Computed values

Compound & Symmetry & System & Functional & Work function [eV] \\
\hline
SrAuGa & Pnma & (101)-oriented surface & r2SCAN+rVV10 & 2.49 \\
Tb$_{2}$RuAl$_{4}$Si$_{2}$ & I4/mmm & (001)-oriented surface & r2SCAN & 2.91 \\
MgPd2Au & I4/mmm & (100) surface & r2SCAN & 4.59 \\
Co$_{5}$Al$_{4}$Si & P4/mmm & (110)-oriented surface & r2SCAN & 4.97 \\
Ni$_{7}$PtSi$_{8}$ & P-1 & (02-1)-oriented surface, spin polarisation off & r2SCAN+rVV10 & 5.07 \\
SrAu$_{2}$Bi$_{4}$ & P4$_{2}$/mnm & (110)-oriented surface & r2SCAN+rVV10 & 4.24 \\
Ir$_{3}$Si & I4/mcm & (101)-oriented surface & r2SCAN & 5.09 \\
Y$_{5}$Ga$_{3}$ & P6$_{3}$/mcm & (21-32)-oriented surface & r2SCAN & 3.26 \\
rhodium diantimonide & P2$_{1}$/c & (100)-oriented surface & r2SCAN & 4.77 \\
Pr2Ir3Al & P63/mmc & (11-22) surface & r2SCAN & 3.41 \\
Mo2IrB2 & Pnnm & (010) surface & r2SCAN & 5.19 \\
Sc$_{2}$Au & Pnma & (010)-oriented surface & PBEsol & 3.66 \\